{"formula": "dried amorphous SiO2, with strained, exposed Si and 1.4 free OH per nm²", "case": "O atom (in C7H6O; bonded to C, and to Si of the surface) of reacted benzaldehyde (inserted into a surface Si-O bond), coverage 0.69 per nm²", "xc": "r2SCAN on r2SCAN+rVV10 geometries", "remark": "one small patch, and a learned potential made the glass; the surface is metastable, as it has a lower form; other products may be lower", "Bader atomic charge q(O) in the electronic ground state [e]": -1.38, "QTAIM charge of O in the presence of the core hole, including the hole's charge [e]": -0.78, "extra electrons in the adsorbate's Bader volumes with the core hole relative to the ground state (overestimate of charge transfer)": 0.24}